Simulation summary

Compound & Space group & System & Method & Remark & Result \\
\hline
(0 1 0)-oriented Ti₂SiGe surface & #187 & 7.0 Å thick & DFT (PBE) & doubtful: it includes the strain energy of another functional's geometry & surface energy σ 1.61 J m⁻² \\
α-trititanium pentoxide & - & - & DFT (PBEsol) & - & electronic density of states near the Fermi level (within about 0.4 eV) 0.608 states/eV per atom; spin polarization near the Fermi level 28.31 %; largest local spin magnetic moment μ_spin 0.354 μ_B \\
(1 1 1)-oriented L12 MnNi₃ surface & #221 & 6.1 Å thick & DFT (PBEsol) & - & magnetic moment per atom 1.33 μB per atom \\
AlIn₂P₃ & #1 & - & PBE+D4 & - & theoretical band gap Eg 1.30 eV \\
PbSnSi₄Ge₆ & #1 & - & DFT (PBEsol) & - & theoretical density 5.064 g cm⁻³; avg. NN distance rNN 2.432 Å; a-axis lattice constant 7.046 Å; b-axis length 7.059 Å; cell parameter along the c axis 7.065 Å; average distance from Sn to its 4 nearest neighbors 2.612 Å \\
(1 1 0)-oriented CdScMgSr surface & #99 & 10.4 Å thick & DFT-LDA & - & work function φ 3.39 eV \\
Sr3CaSe4 & Pm-3m & - & DFT (PBEsol) & - & mean atomic volume 28.8 A^3/atom \\
Sn₃Si₈Ge & #157 & - & r2SCAN meta-GGA & - & theoretical density 3.816 g cm⁻³; avg. NN distance rNN 2.429 Å; a-axis lattice constant 6.996 Å; cell parameter along the c axis 6.709 Å; average distance from Ge to its 4 nearest neighbors 2.468 Å; average distance from Si to its 4 nearest neighbors 2.470 Å \\